DFT results

amorphous InGaZnO4 of low density (5.24 g/cm³), O atom (bonded to 2 Ga and 1 Zn at 1.84 to 1.89 Å), defect-free, quenched sample 4
functional: LAK on r2SCAN geometries
remark: such values missed their lab check; a learned potential made the glass
¹⁷O quadrupolar coupling constant C_Q: 4.66 MHz